Calculated properties

formula & symmetry & case & theory & remark & result \\
\hline
gaseous RhCp(CO)(PH3) & - & name: carbonyl(cyclopentadienyl)(phosphine)rhodium & binary-encounter-Bethe (BEB) theory on G0W0 levels//ωB97X-D3(BJ) & not checked against measurements & total cross section for ionization by electron impact at 8 eV 0.291 Å²; total cross section for ionization by electron impact at 10 eV 1.40 Å²; total cross section for ionization by electron impact at 12 eV 3.02 Å²; total cross section for ionization by electron impact at 15 eV 5.96 Å²; total cross section for ionization by electron impact at 20 eV 11.7 Å²; total cross section for ionization by electron impact at 30 eV 19.9 Å² \\
cubic ScAl intermetallic & Pm-3m, #221 & freestanding 1.91 nm thick membrane with (110) surface orientation, made, thickness of 8 atomic planes & RPBE on rescaled r2SCAN geometries & - & g(E$_F$), electronic density of states per atom at the Fermi level 0.569 states/(eV atom) \\
MgZnO$_2$ (Pmc21) with 6.25% of the Zn sites occupied by Al (1.3×10²¹ cm⁻³) & - & ordered alloy, periodic dopants in charge state q = 0, undoped lattice parameters from r2SCAN, w/o SOC & LAK on r2SCAN geometries & not checked against measurements & doping-induced valence band edge shift (aligned at the host cores) -0.034 eV; Bloch spectral weight of the VB edge 88 %; percentage contribution of aluminum to the valence band maximum (VBM) 0.0 %; E$_C$(doped) − E$_C$(undoped) with the host cores aligned -0.043 eV; Bloch spectral weight of the CB edge 100 %; CBM weight on Al 1.2 % \\
Br-terminated Si(100)-(2×1) (one Br per dimer atom) & - & C atom (in C2H6Ga; bonded to 3 H and Ga; one of 2 alike) of reacted GaMe3 (split into C2H6BrGa (with Br from the slab, with no bond to the surface) and CH3 (on Si)), θ = 0.85 nm⁻² & r2SCAN ΔSCF on r2SCAN+rVV10 geometries & its lab check passed, but had no case like this; other products may be lower & C 1s binding energy (referenced to the vacuum level of the adsorbate-free surface, calibrated to one measured line) 289.06 eV \\
ZrO$_2$ (orthorhombic, Pca21, polar) with 1.56% of the anions replaced by S & - & zero external stress, Zr$_{32}$O$_{63}$S periodic cell, one domain, index 1 for the long axis and 3 for the polar axis, pointing along P relative to fluorite & DFT (r2SCAN) & not checked against measurements & elastic stiffness C$_{11}$ 349 GPa; elastic stiffness C$_{22}$ 371 GPa; elastic stiffness C$_{33}$ 359 GPa; elastic stiffness C$_{23}$ 122 GPa; elastic stiffness C$_{13}$ 98 GPa; elastic stiffness C$_{12}$ 136 GPa \\
monoclinic HfO2 & P21/c & Si on Hf's site next to a vacancy of O, on the O site with 3 Hf neighbours at a mean 2.08 Å, net spin 0 μB at charge +2 and 1 μB at charge +1 & HISS & one charge is never the lowest (negative U); from an extrapolated curve; such barriers missed their lab check, and real ones can be far lower & classical thermal barrier for electron capture from the 1D configuration-coordinate model, starting charge state +2 0.02 eV \\
quartz-type GeO$_2$ & - & complex formed by N substituting for O and N substituting for O, charge +1, spin 1/2, about C1 symmetry, nucleus: N with 1 N at 1.35 Å and 2 Ge at 1.95 to 1.96 Å, part of the defect and with the most spin & hybrid DFT (HSE06) & - & local p-channel spin population (PAW-sphere projection) 0.326 electrons \\
gaseous Mo(OSiH2OSiH2N(CH3)2)(N(CH3)2)3 & - & - & PW6B95-D3(BJ)//ωB97X-D3(BJ) & - & spin-splitting energy E(S = 1) − E(S = 0) 30.7 kJ/mol \\
(101)-oriented α-cristobalite SiO$_2$ with a single-silanol surface concentration of 4.9 × 10¹⁴ cm⁻² & - & O atom (in FeHO; bonded to H and Fe; accepting an H bond from O) of the adsorbed product of the step O-Fe(C5H5)* + H2O → O-Fe(OH)* + CpH (earlier: FeCp2 binds at O-H and loses Cp as CpH), θ = 0.61 nm⁻² & r2SCAN on r2SCAN+rVV10 geometries & the product may have lower forms & net Bader charge of the oxygen atom in the ground state -1.28 e; final-state Bader charge of O, including the core-hole charge -0.76 e; gain in QTAIM electron population of the adsorbate due to the core hole (exaggerates the charge transfer) 0.24 \\
orthorhombic zirconium silicide (ZrSi$_2$) & Cmcm, #63 & Ru$_{i}$ diffusion, axis convention c < a < b & DFT (r2SCAN) & not checked against measurements & E$_m$ along [100] 3.73 eV; upper-bound migration barrier for diffusion in the (010) plane 3.77 eV; upper bound on the migration barrier for three-dimensional diffusion 6.00 eV; solution energy at the highest saddle point, relative to bulk Ru 2.71 eV \\
initially unpassivated InP(110) with nitrogen adsorbed to an areal density of 1.4 atoms/nm² & - & removal of one surface atom as In(g), surface unit cell of 1.47 nm² & r2SCAN+rVV10 & not checked against measurements; a rebuilt layer, which a real surface needn't reach; an upper bound; this coverage is unstable against its neighbours, or a lower structure was missed & energy cost of removal at the easiest site found, with any ligands abstracted from the surface 3.04 eV \\
reactant complex of the gas-phase ligand exchange Al(CH3CH(CH3)O)(CH3)2 + SiCl(CH3)3 → Al(CH3CH(CH3)O)(CH3)Cl + Si(CH3)4 & - & calculated as a singlet & ωB97X-D3(BJ) & - & S$_{rel}$ (298 K, 1 bar, separated reactants as zero) -182.5 J/(mol K); Hirshfeld partial charge summed over the first reactant's atoms -0.23 e \\
cubic BN & - & complex formed by a B vacancy and S substituting for N, charge -1, spin 1/2, about C3v symmetry, nucleus: N with 3 B at 1.49 to 1.51 Å, 2.35 Å from the atom with the most spin, mean of 3 alike & hybrid DFT (HSE06) & - & smallest-magnitude principal value of the ¹⁴N hyperfine tensor 16.2 MHz; principal component of A(¹⁴N) with the second-largest magnitude 16.3 MHz; largest-magnitude principal value of the ¹⁴N hyperfine tensor 42.5 MHz; core polarisation term of the ¹⁴N isotropic HFCC -8.34 MHz \\
InAs(001)-β2(2×4), clean & - & reaction H2(g) → H* + H* (dissociative adsorption) at the two atoms of one dimer (bare As and bare As), top dimer, 2.96 nm² surface cell & transition-state theory on RPBE//r2SCAN+rVV10 & r2SCAN+rVV10 missed its lab check on barriers & lg(r/s⁻¹) per free surface site, gas → TS, 1 Torr, 400 °C -11.8; lg(r/s⁻¹) per free surface site, gas → TS, 1 Torr, 550 °C -8.8; lg(r/s⁻¹) per free surface site, gas → TS, 1 Torr, 700 °C -6.7 \\
cleavage of the B–O bond in the borosilicate glass model cluster B(OH)F–OSi(OH)$_3$ by aqueous H$_3$PO$_4$ in the presence of H$_3$O⁺ & - & 3 additional explicit water molecules, 1 M preassociated etchant, associative pathway & ωB97M-V/C-PCM//B3LYP-D4 & this method missed its lab check; the change with temperature is unreliable & base-10 logarithm of the per-bond Eyring rate in s⁻¹ at 80 °C and a pre-associated etchant concentration of 1 mol L⁻¹ 3.3; base-10 logarithm of the per-bond Eyring rate in s⁻¹ at 160 °C and a pre-associated etchant concentration of 1 mol L⁻¹ 3.2 \\
V_O near the a-SiO$_2$/β-Ga$_2$O$_3$(-201) interface & - & z = 5.7 Å into a-SiO$_2$ (z = 0 at interface 1), bonding neighbors: 2 Si & DFT (r2SCAN) & one site in one model; not converged with the cell's size; the same calculation in HSE06 missed its lab check & (+2/0) CTL referenced to the VBM of β-Ga$_2$O$_3$ 0.94 eV \\